Relaxed structures from a DFT study of Y on Rh's site at the 1/2⟨110⟩ edge dislocation in Rh (Fm-3m)

They can include metastable forms and reference structures, such as a clean host or a free molecule. Learned potentials proposed many of the starting structures, and made any amorphous part.

The defect in the dipole's cell (Rh743Y), relaxed in PBEsol with the first 500 atoms held:
744
Lattice="41.6992 0 0 0.0692 26.1953 2.3156 0 0 9.2623" pbc="T T T"
Rh 16.78 1.034 0.742
Rh 36.153 1.019 0.745
Rh 14 1.176 0.719
Rh 38.925 1.153 0.724
Rh 0.006 1.285 0.7
Rh 11.214 1.309 0.691
Rh 2.791 1.379 0.671
Rh 5.601 1.407 0.656
Rh 8.422 1.389 0.664
Rh 30.493 7.317 0.715
Rh 33.156 7.396 0.716
Rh 35.806 7.503 0.72
Rh 38.43 7.634 0.739
Rh 25.084 0.738 0.801
Rh 27.861 0.737 0.801
Rh 22.314 0.795 0.788
Rh 30.628 0.792 0.788
Rh 19.55 0.901 0.766
Rh 33.389 0.894 0.767
Rh 14.578 7.658 0.751
Rh 12.017 7.824 0.811
Rh 41.007 7.792 0.788
Rh 1.848 7.905 0.868
Rh 4.384 7.889 0.949
Rh 9.481 7.899 0.9
Rh 6.939 7.875 0.963
Rh 7.033 3.547 1.344
Rh 12.718 3.399 1.441
Rh 1.308 3.503 1.411
Rh 9.903 3.521 1.391
Rh 4.162 3.551 1.354
Rh 23.738 2.932 1.529
Rh 26.478 2.904 1.532
Rh 29.216 2.93 1.529
Rh 20.998 3.008 1.517
Rh 31.953 3.004 1.519
Rh 18.252 3.119 1.499
Rh 34.696 3.109 1.502
Rh 37.447 3.234 1.481
Rh 15.493 3.253 1.474
Rh 40.213 3.371 1.452
Rh 31.776 9.541 1.483
Rh 34.407 9.638 1.492
Rh 37.022 9.764 1.509
Rh 13.395 9.936 1.548
Rh 39.62 9.91 1.537
Rh 34.248 16.243 1.51
Rh 36.844 16.389 1.54
Rh 0.509 10.043 1.577
Rh 3.093 10.103 1.615
Rh 5.663 10.103 1.632
Rh 8.229 10.099 1.623
Rh 10.809 10.058 1.59
Rh 39.457 16.518 1.558
Rh 0.388 16.619 1.567
Rh 10.941 16.633 1.568
Rh 3.026 16.684 1.574
Rh 5.665 16.708 1.577
Rh 8.304 16.691 1.575
Rh 5.607 5.671 1.94
Rh 2.731 5.662 2.002
Rh 8.459 5.662 1.965
Rh 11.401 5.601 2.108
Rh 16.992 5.339 2.244
Rh 35.967 5.327 2.25
Rh 14.24 5.472 2.208
Rh 38.702 5.452 2.223
Rh 41.498 5.583 2.156
Rh 7.062 25.436 2.25
Rh 22.426 5.138 2.272
Rh 25.132 5.09 2.277
Rh 27.836 5.09 2.277
Rh 30.541 5.136 2.273
Rh 19.714 5.225 2.262
Rh 33.25 5.219 2.264
Rh 33.052 11.78 2.257
Rh 35.662 11.901 2.276
Rh 38.263 12.043 2.299
Rh 12.157 12.201 2.336
Rh 40.862 12.181 2.328
Rh 35.438 18.519 2.309
Rh 38.056 18.652 2.33
Rh 1.667 18.846 2.336
Rh 40.704 18.763 2.335
Rh 4.334 18.893 2.336
Rh 7.002 18.897 2.336
Rh 9.669 18.858 2.336
Rh 34.92 25 2.33
Rh 37.693 25.135 2.309
Rh 15.367 25.154 2.306
Rh 12.598 25.284 2.283
Rh 40.458 25.262 2.287
Rh 1.52 25.368 2.266
Rh 4.286 25.429 2.251
Rh 9.834 25.385 2.261
Rh 1.765 12.274 2.36
Rh 4.365 12.309 2.383
Rh 6.959 12.308 2.386
Rh 9.555 12.281 2.368
Rh 29.353 24.784 2.384
Rh 32.139 24.871 2.355
Rh 15.391 1.105 3.046
Rh 37.538 1.086 3.05
Rh 12.607 1.247 3.021
Rh 40.314 1.221 3.028
Rh 1.398 1.339 3
Rh 4.191 1.401 2.976
Rh 7.014 1.404 2.972
Rh 9.82 1.358 2.991
Rh 29.16 7.291 3.031
Rh 31.826 7.352 3.031
Rh 34.484 7.447 3.033
Rh 15.878 7.583 3.05
Rh 37.122 7.566 3.042
Rh 34.305 14.039 3.05
Rh 26.473 0.73 3.118
Rh 20.932 0.843 3.093
Rh 23.698 0.76 3.112
Rh 29.246 0.758 3.112
Rh 32.009 0.839 3.093
Rh 18.166 0.966 3.069
Rh 34.77 0.955 3.071
Rh 13.291 7.742 3.093
Rh 39.725 7.71 3.074
Rh 0.58 7.864 3.14
Rh 36.904 14.182 3.078
Rh 39.507 14.319 3.099
Rh 0.423 14.427 3.116
Rh 10.9 14.44 3.12
Rh 3.044 14.491 3.131
Rh 5.663 14.512 3.139
Rh 8.281 14.496 3.134
Rh 36.52 20.767 3.131
Rh 39.245 20.887 3.111
Rh 0.26 20.987 3.099
Rh 11.084 21.003 3.098
Rh 2.967 21.057 3.092
Rh 5.671 21.086 3.089
Rh 8.376 21.067 3.091
Rh 3.115 7.908 3.229
Rh 10.748 7.88 3.169
Rh 33.753 20.635 3.176
Rh 5.66 7.875 3.282
Rh 8.213 7.888 3.255
Rh 2.727 3.541 3.696
Rh 5.598 3.55 3.658
Rh 8.47 3.543 3.677
Rh 11.318 3.47 3.736
Rh 25.108 2.911 3.847
Rh 27.847 2.91 3.847
Rh 22.369 2.965 3.84
Rh 30.584 2.962 3.841
Rh 19.627 3.06 3.824
Rh 33.324 3.054 3.827
Rh 16.875 3.184 3.803
Rh 36.07 3.17 3.808
Rh 14.108 3.325 3.774
Rh 38.828 3.302 3.783
Rh 41.604 3.441 3.75
Rh 33.093 9.586 3.803
Rh 35.717 9.698 3.815
Rh 38.323 9.835 3.837
Rh 35.545 16.317 3.842
Rh 1.567 23.199 3.843
Rh 9.782 23.215 3.841
Rh 4.304 23.256 3.836
Rh 7.043 23.263 3.835
Rh 12.102 10.006 3.884
Rh 40.914 9.983 3.872
Rh 1.802 10.084 3.913
Rh 4.38 10.106 3.942
Rh 6.945 10.101 3.946
Rh 9.517 10.087 3.924
Rh 38.149 16.457 3.866
Rh 40.77 16.573 3.879
Rh 1.706 16.656 3.886
Rh 4.346 16.701 3.892
Rh 6.985 16.704 3.892
Rh 9.623 16.667 3.887
Rh 32.239 22.713 3.938
Rh 35.018 22.852 3.903
Rh 37.778 22.985 3.877
Rh 12.524 23.124 3.856
Rh 40.526 23.104 3.858
Rh 9.921 5.642 4.338
Rh 4.181 5.672 4.271
Rh 7.027 5.668 4.258
Rh 1.252 5.631 4.398
Rh 15.623 5.404 4.545
Rh 12.839 5.542 4.488
Rh 40.089 5.519 4.515
Rh 23.779 5.109 4.591
Rh 26.484 5.084 4.593
Rh 29.188 5.107 4.591
Rh 21.071 5.178 4.583
Rh 31.895 5.173 4.585
Rh 18.355 5.279 4.57
Rh 34.607 5.27 4.573
Rh 37.33 5.388 4.554
Rh 34.359 11.836 4.581
Rh 36.964 11.971 4.602
Rh 39.562 12.115 4.629
Rh 34.145 18.441 4.602
Rh 36.742 18.589 4.638
Rh 39.378 18.711 4.65
Rh 16.755 25.083 4.633
Rh 36.308 25.068 4.635
Rh 13.981 25.221 4.61
Rh 39.076 25.2 4.614
Rh 0.14 25.319 4.592
Rh 11.216 25.34 4.587
Rh 2.901 25.405 4.573
Rh 5.673 25.44 4.565
Rh 8.449 25.417 4.569
Rh 0.464 12.235 4.659
Rh 10.856 12.248 4.668
Rh 3.066 12.298 4.689
Rh 5.662 12.311 4.703
Rh 8.256 12.3 4.695
Rh 0.334 18.808 4.651
Rh 11.001 18.823 4.651
Rh 3 18.874 4.652
Rh 5.669 18.9 4.652
Rh 8.336 18.883 4.652
Rh 30.748 24.82 4.686
Rh 33.53 24.933 4.658
Rh 0.006 1.285 5.331
Rh 11.214 1.309 5.322
Rh 2.791 1.379 5.302
Rh 5.601 1.407 5.287
Rh 8.422 1.389 5.295
Rh 30.493 7.317 5.347
Rh 33.156 7.396 5.347
Rh 25.084 0.738 5.432
Rh 27.861 0.737 5.432
Rh 22.314 0.795 5.419
Rh 30.628 0.792 5.419
Rh 19.55 0.901 5.397
Rh 33.389 0.894 5.398
Rh 16.78 1.034 5.373
Rh 36.153 1.019 5.376
Rh 14 1.176 5.35
Rh 38.925 1.153 5.355
Rh 35.806 7.503 5.351
Rh 38.43 7.634 5.37
Rh 14.578 7.658 5.382
Rh 12.017 7.824 5.443
Rh 41.007 7.792 5.419
Rh 35.604 14.11 5.38
Rh 38.204 14.253 5.405
Rh 40.813 14.378 5.423
Rh 1.733 14.465 5.44
Rh 9.59 14.474 5.443
Rh 37.885 20.829 5.435
Rh 40.603 20.94 5.42
Rh 1.614 21.026 5.41
Rh 9.729 21.04 5.409
Rh 12.44 20.958 5.419
Rh 4.32 21.077 5.406
Rh 7.023 21.083 5.405
Rh 1.848 7.905 5.5
Rh 9.481 7.899 5.531
Rh 4.354 14.506 5.452
Rh 6.972 14.509 5.454
Rh 35.145 20.702 5.464
Rh 4.384 7.889 5.58
Rh 6.939 7.875 5.594
Rh 1.308 3.503 6.042
Rh 7.033 3.547 5.975
Rh 9.903 3.521 6.022
Rh 4.162 3.551 5.985
Rh 20.998 3.008 6.148
Rh 18.252 3.119 6.13
Rh 34.696 3.109 6.133
Rh 37.447 3.234 6.112
Rh 15.493 3.252 6.105
Rh 12.718 3.399 6.072
Rh 40.213 3.371 6.083
Rh 31.776 9.541 6.114
Rh 34.407 9.638 6.123
Rh 37.022 9.764 6.14
Rh 34.248 16.243 6.141
Rh 5.673 23.266 6.15
Rh 23.738 2.932 6.16
Rh 26.478 2.904 6.163
Rh 29.216 2.93 6.161
Rh 31.953 3.004 6.15
Rh 13.395 9.936 6.179
Rh 39.62 9.91 6.169
Rh 0.509 10.043 6.208
Rh 3.093 10.103 6.246
Rh 10.809 10.058 6.221
Rh 36.844 16.389 6.171
Rh 39.457 16.518 6.189
Rh 0.388 16.619 6.198
Rh 10.941 16.633 6.199
Rh 3.026 16.684 6.205
Rh 5.665 16.708 6.208
Rh 8.304 16.691 6.206
Rh 33.633 22.782 6.235
Rh 36.4 22.92 6.205
Rh 39.153 23.047 6.183
Rh 13.897 23.066 6.181
Rh 0.198 23.155 6.166
Rh 2.935 23.233 6.154
Rh 8.413 23.245 6.153
Rh 11.152 23.174 6.163
Rh 5.663 10.103 6.263
Rh 8.229 10.099 6.254
Rh 2.731 5.662 6.633
Rh 5.607 5.671 6.571
Rh 8.459 5.662 6.597
Rh 11.401 5.601 6.739
Rh 14.24 5.472 6.839
Rh 41.498 5.583 6.787
Rh 22.426 5.138 6.903
Rh 25.132 5.09 6.908
Rh 27.836 5.09 6.908
Rh 30.541 5.136 6.904
Rh 19.714 5.225 6.893
Rh 33.25 5.219 6.895
Rh 16.992 5.339 6.875
Rh 35.967 5.327 6.881
Rh 38.702 5.452 6.854
Rh 33.052 11.78 6.888
Rh 35.662 11.901 6.907
Rh 38.263 12.043 6.93
Rh 35.438 18.519 6.94
Rh 37.693 25.135 6.94
Rh 15.367 25.154 6.937
Rh 12.598 25.284 6.914
Rh 40.458 25.262 6.919
Rh 1.52 25.368 6.897
Rh 4.286 25.429 6.883
Rh 7.062 25.436 6.881
Rh 9.834 25.385 6.892
Rh 12.157 12.201 6.967
Rh 40.862 12.181 6.959
Rh 1.765 12.274 6.991
Rh 4.365 12.309 7.014
Rh 6.959 12.308 7.017
Rh 9.555 12.281 6.999
Rh 38.056 18.652 6.961
Rh 1.667 18.846 6.967
Rh 40.704 18.763 6.967
Rh 4.334 18.893 6.967
Rh 7.002 18.897 6.967
Rh 9.669 18.858 6.967
Rh 29.353 24.784 7.015
Rh 32.139 24.871 6.986
Rh 34.92 25 6.961
Rh 1.398 1.339 7.631
Rh 4.191 1.401 7.607
Rh 7.014 1.404 7.603
Rh 9.82 1.358 7.622
Rh 26.473 0.73 7.749
Rh 20.932 0.843 7.724
Rh 23.698 0.76 7.743
Rh 29.246 0.758 7.742
Rh 32.009 0.839 7.724
Rh 18.166 0.966 7.7
Rh 34.77 0.955 7.702
Rh 15.391 1.105 7.677
Rh 37.538 1.086 7.681
Rh 12.607 1.247 7.652
Rh 40.314 1.221 7.659
Rh 29.16 7.291 7.662
Rh 31.826 7.352 7.662
Rh 34.484 7.447 7.663
Rh 15.878 7.583 7.681
Rh 37.122 7.566 7.673
Rh 13.291 7.742 7.723
Rh 39.725 7.71 7.705
Rh 34.305 14.039 7.682
Rh 36.904 14.182 7.709
Rh 39.507 14.319 7.73
Rh 0.423 14.427 7.747
Rh 39.245 20.887 7.742
Rh 0.26 20.987 7.73
Rh 11.084 21.003 7.729
Rh 2.967 21.057 7.723
Rh 5.671 21.086 7.721
Rh 8.376 21.067 7.722
Rh 0.58 7.864 7.771
Rh 10.748 7.88 7.8
Rh 10.9 14.44 7.751
Rh 3.044 14.491 7.762
Rh 5.663 14.512 7.77
Rh 8.281 14.496 7.765
Rh 33.753 20.635 7.808
Rh 36.52 20.767 7.763
Rh 3.115 7.909 7.86
Rh 5.66 7.875 7.913
Rh 8.213 7.888 7.885
Rh 2.727 3.541 8.327
Rh 5.598 3.55 8.288
Rh 8.47 3.543 8.308
Rh 16.874 3.183 8.434
Rh 36.07 3.17 8.439
Rh 14.108 3.325 8.405
Rh 38.828 3.302 8.414
Rh 41.604 3.441 8.381
Rh 11.318 3.469 8.366
Rh 33.093 9.586 8.434
Rh 35.717 9.698 8.446
Rh 25.108 2.911 8.478
Rh 27.847 2.91 8.478
Rh 22.369 2.965 8.471
Rh 30.584 2.962 8.472
Rh 19.627 3.06 8.455
Rh 33.324 3.054 8.457
Rh 38.323 9.835 8.468
Rh 12.102 10.006 8.515
Rh 40.914 9.983 8.503
Rh 1.802 10.084 8.544
Rh 35.545 16.317 8.473
Rh 38.149 16.457 8.497
Rh 40.77 16.573 8.51
Rh 1.706 16.656 8.517
Rh 4.346 16.701 8.523
Rh 6.985 16.704 8.523
Rh 9.623 16.667 8.518
Rh 35.018 22.852 8.534
Rh 37.778 22.985 8.508
Rh 12.524 23.124 8.487
Rh 40.526 23.104 8.489
Rh 1.567 23.199 8.474
Rh 9.782 23.215 8.472
Rh 4.304 23.256 8.467
Rh 7.043 23.263 8.466
Rh 4.38 10.106 8.573
Rh 6.945 10.101 8.577
Rh 9.517 10.087 8.555
Rh 32.239 22.713 8.569
Rh 4.181 5.672 8.902
Rh 7.027 5.668 8.889
Rh 1.251 5.631 9.029
Rh 9.921 5.642 8.969
Rh 12.839 5.542 9.119
Rh 40.089 5.519 9.145
Rh 23.779 5.109 9.221
Rh 26.484 5.084 9.224
Rh 29.188 5.107 9.222
Rh 21.071 5.178 9.214
Rh 31.895 5.173 9.216
Rh 18.355 5.279 9.201
Rh 34.607 5.27 9.204
Rh 15.623 5.404 9.176
Rh 37.33 5.388 9.185
Rh 34.359 11.836 9.212
Rh 36.964 11.971 9.233
Rh 34.145 18.441 9.233
Rh 13.981 25.221 9.241
Rh 39.076 25.2 9.245
Rh 0.14 25.319 9.223
Rh 11.216 25.34 9.218
Rh 2.901 25.405 9.204
Rh 5.673 25.44 9.196
Rh 8.449 25.417 9.2
Rh 39.562 12.115 9.259
Rh 0.464 12.235 9.29
Rh 10.856 12.248 9.299
Rh 3.066 12.298 9.32
Rh 5.662 12.311 9.334
Rh 8.256 12.3 9.326
Rh 36.742 18.589 9.269
Rh 39.378 18.711 9.28
Rh 0.334 18.808 9.282
Rh 11.001 18.823 9.282
Rh 3 18.874 9.282
Rh 5.669 18.9 9.283
Rh 8.336 18.883 9.282
Rh 30.748 24.82 9.317
Rh 33.53 24.933 9.288
Rh 16.755 25.083 9.264
Rh 36.308 25.068 9.266
Rh 35.604 14.11 10.011
Rh 38.204 14.253 10.035
Rh 1.614 21.026 10.041
Rh 9.729 21.04 10.04
Rh 12.44 20.958 10.05
Rh 4.32 21.078 10.036
Rh 7.023 21.083 10.036
Rh 40.813 14.378 10.054
Rh 1.733 14.465 10.071
Rh 4.354 14.506 10.083
Rh 6.972 14.509 10.085
Rh 9.59 14.474 10.074
Rh 35.145 20.702 10.095
Rh 37.885 20.829 10.066
Rh 40.603 20.94 10.051
Rh 36.4 22.92 10.836
Rh 39.153 23.047 10.813
Rh 13.897 23.066 10.812
Rh 0.198 23.155 10.796
Rh 2.935 23.233 10.785
Rh 8.413 23.245 10.784
Rh 11.152 23.174 10.794
Rh 5.673 23.266 10.781
Rh 33.633 22.782 10.866
Rh 22.492 7.316 0.716
Rh 25.159 7.273 0.715
Rh 27.826 7.274 0.715
Rh 19.831 7.399 0.718
Rh 17.188 7.514 0.725
Rh 29.087 16.067 1.435
Rh 21.222 9.537 1.485
Rh 23.862 9.476 1.477
Rh 26.499 9.462 1.474
Rh 29.138 9.481 1.476
Rh 18.596 9.646 1.495
Rh 15.986 9.78 1.514
Rh 21.329 16.127 1.512
Rh 23.956 16.077 1.478
Rh 31.665 16.115 1.469
Rh 18.756 16.248 1.507
Rh 16.163 16.403 1.539
Rh 13.56 16.535 1.556
Rh 22.685 18.282 2.126
Rh 25.239 18.302 2.084
Rh 27.796 18.289 2.094
Rh 25.194 11.664 2.229
Rh 27.813 11.662 2.228
Rh 30.433 11.698 2.24
Rh 30.333 18.264 2.171
Rh 20.134 18.378 2.224
Rh 22.575 11.67 2.261
Rh 19.957 11.785 2.257
Rh 17.347 11.91 2.275
Rh 14.751 12.062 2.302
Rh 32.869 18.359 2.255
Rh 17.574 18.527 2.298
Rh 14.965 18.671 2.326
Rh 12.326 18.781 2.334
Rh 18.145 25.013 2.331
Rh 23.727 24.795 2.387
Rh 26.549 24.772 2.399
Rh 20.931 24.879 2.361
Rh 23.825 7.289 3.032
Rh 26.492 7.269 3.03
Rh 21.16 7.353 3.033
Rh 18.507 7.454 3.035
Rh 21.306 13.928 3.022
Rh 23.911 13.87 2.998
Rh 26.508 13.86 2.975
Rh 29.104 13.868 2.988
Rh 31.706 13.924 3.018
Rh 18.704 14.04 3.043
Rh 16.109 14.194 3.074
Rh 13.51 14.336 3.099
Rh 16.529 20.784 3.137
Rh 13.799 20.907 3.112
Rh 19.305 20.648 3.202
Rh 22.237 20.54 3.348
Rh 30.873 20.532 3.307
Rh 25.133 20.515 3.414
Rh 27.961 20.5 3.417
Rh 25.254 16.076 3.733
Rh 27.805 16.067 3.734
Rh 22.541 9.506 3.797
Rh 25.181 9.466 3.79
Rh 27.82 9.465 3.789
Rh 30.458 9.506 3.795
Rh 19.907 9.589 3.804
Rh 17.288 9.708 3.818
Rh 14.688 9.856 3.845
Rh 22.648 16.093 3.756
Rh 30.374 16.081 3.763
Rh 20.026 16.18 3.793
Rh 32.958 16.172 3.805
Rh 17.456 16.326 3.837
Rh 14.865 16.473 3.862
Rh 12.251 16.589 3.878
Rh 18.038 22.864 3.909
Rh 15.275 23.004 3.878
Rh 23.683 22.644 4.005
Rh 26.551 22.631 4.027
Rh 29.413 22.627 3.994
Rh 20.831 22.714 3.95
Rh 23.952 18.306 4.413
Rh 26.514 18.302 4.395
Rh 29.064 18.268 4.443
Rh 26.506 11.659 4.539
Rh 29.124 11.675 4.548
Rh 21.402 18.299 4.484
Rh 31.598 18.295 4.53
Rh 21.263 11.736 4.569
Rh 23.887 11.676 4.556
Rh 31.744 11.733 4.564
Rh 18.647 11.842 4.577
Rh 16.047 11.983 4.603
Rh 13.453 12.136 4.634
Rh 18.86 18.445 4.586
Rh 16.275 18.603 4.631
Rh 13.649 18.729 4.646
Rh 22.327 24.826 4.689
Rh 25.134 24.777 4.71
Rh 27.957 24.772 4.709
Rh 19.54 24.938 4.66
Rh 22.492 7.317 5.346
Rh 25.16 7.272 5.345
Rh 27.826 7.275 5.346
Rh 19.83 7.398 5.347
Rh 22.609 13.905 5.328
Rh 25.213 13.863 5.297
Rh 27.806 13.861 5.295
Rh 30.406 13.888 5.317
Rh 20 13.972 5.346
Rh 33.007 13.974 5.349
Rh 17.188 7.515 5.356
Rh 17.405 14.116 5.376
Rh 14.81 14.267 5.403
Rh 12.205 14.393 5.425
Rh 15.161 20.848 5.437
Rh 32.339 20.574 5.541
Rh 17.911 20.713 5.477
Rh 20.758 20.573 5.578
Rh 26.545 20.505 5.74
Rh 29.403 20.507 5.694
Rh 23.73 20.55 5.701
Rh 21.333 16.128 6.038
Rh 23.96 16.092 6.004
Rh 26.517 16.071 6.04
Rh 21.224 9.534 6.115
Rh 23.86 9.473 6.108
Rh 26.5 9.46 6.105
Rh 29.14 9.48 6.107
Rh 18.595 9.644 6.126
Rh 15.985 9.778 6.145
Rh 29.087 16.066 6.057
Rh 31.666 16.115 6.099
Rh 18.756 16.241 6.128
Rh 16.164 16.401 6.161
Rh 13.56 16.535 6.186
Rh 19.433 22.781 6.241
Rh 16.656 22.934 6.207
Rh 25.128 22.646 6.338
Rh 27.981 22.623 6.333
Rh 22.246 22.666 6.29
Rh 30.836 22.656 6.279
Rh 25.221 18.293 6.725
Rh 27.792 18.284 6.726
Rh 22.666 18.373 6.719
Rh 30.331 18.263 6.8
Rh 25.209 11.632 6.853
Rh 22.576 11.69 6.87
Rh 27.817 11.661 6.859
Rh 30.435 11.697 6.871
Rh 19.943 11.752 6.88
Rh 17.343 11.91 6.906
Rh 14.75 12.06 6.933
Rh 20.135 18.336 6.871
Rh 32.868 18.36 6.886
Rh 17.572 18.525 6.928
Rh 14.965 18.67 6.955
Rh 12.326 18.781 6.965
Rh 23.726 24.794 7.017
Rh 26.549 24.772 7.029
Rh 20.933 24.876 6.989
Rh 18.148 25.009 6.961
Rh 23.931 13.826 7.606
Rh 21.286 13.875 7.633
Rh 26.513 13.858 7.608
Rh 29.108 13.865 7.618
Rh 31.707 13.924 7.649
Rh 23.825 7.289 7.662
Rh 26.493 7.267 7.661
Rh 21.16 7.353 7.663
Rh 18.506 7.451 7.666
Rh 18.701 14.038 7.676
Rh 16.107 14.191 7.704
Rh 13.509 14.336 7.731
Rh 13.799 20.907 7.742
Rh 19.323 20.635 7.832
Rh 16.531 20.783 7.769
Rh 30.874 20.531 7.937
Rh 25.144 20.532 8.039
Rh 27.965 20.501 8.045
Rh 22.26 20.567 7.985
Rh 22.541 9.506 8.428
Rh 25.18 9.461 8.424
Rh 27.819 9.466 8.422
Rh 30.458 9.506 8.426
Rh 19.907 9.582 8.438
Y 22.648 16.128 8.384
Rh 25.278 16.084 8.36
Rh 27.826 16.066 8.366
Rh 30.371 16.08 8.394
Rh 20.002 16.18 8.435
Rh 32.955 16.171 8.436
Rh 17.288 9.709 8.451
Rh 14.688 9.856 8.476
Rh 17.433 16.328 8.468
Rh 14.867 16.472 8.493
Rh 12.253 16.589 8.509
Rh 18.042 22.859 8.537
Rh 15.276 23.003 8.508
Rh 29.413 22.627 8.625
Rh 20.831 22.722 8.575
Rh 23.689 22.654 8.638
Rh 26.555 22.634 8.66
Rh 26.527 18.304 9.024
Rh 29.071 18.271 9.076
Rh 21.377 18.395 9.147
Rh 23.984 18.392 9.062
Rh 21.263 11.726 9.198
Rh 23.886 11.67 9.182
Rh 26.503 11.66 9.174
Rh 29.123 11.675 9.18
Rh 31.744 11.733 9.195
Rh 18.651 11.843 9.212
Rh 16.048 11.985 9.235
Rh 31.601 18.293 9.162
Rh 18.84 18.433 9.215
Rh 13.453 12.135 9.265
Rh 16.268 18.607 9.264
Rh 13.647 18.729 9.277
Rh 22.327 24.829 9.321
Rh 25.138 24.779 9.343
Rh 27.959 24.773 9.341
Rh 19.538 24.941 9.29
Rh 25.2 13.879 9.92
Rh 27.804 13.863 9.925
Rh 30.404 13.888 9.949
Rh 22.607 13.843 9.983
Rh 20.015 13.988 9.97
Rh 33.006 13.974 9.981
Rh 17.408 14.119 10.005
Rh 14.811 14.268 10.035
Rh 12.205 14.393 10.056
Rh 17.918 20.715 10.108
Rh 15.16 20.849 10.069
Rh 20.756 20.635 10.236
Rh 32.336 20.574 10.173
Rh 29.401 20.508 10.326
Rh 26.543 20.508 10.372
Rh 23.687 20.556 10.365
Rh 26.516 16.076 10.68
Rh 16.656 22.936 10.838
Rh 22.248 22.682 10.929
Rh 30.835 22.656 10.91
Rh 19.429 22.794 10.875
Rh 25.126 22.642 10.971
Rh 27.979 22.624 10.966
